Computed values

| Compound | Symmetry | Case | Functional | Configurational energy (P1 ordering taken as zero) [meV per atom] |
|---|---|---|---|---|
| triclinic ordered AuN2Te0.5Se0.5 | P-1 | P-1 site ordering, fraction of unlike pairs = 100% | HSE06+D3 | 1.893 |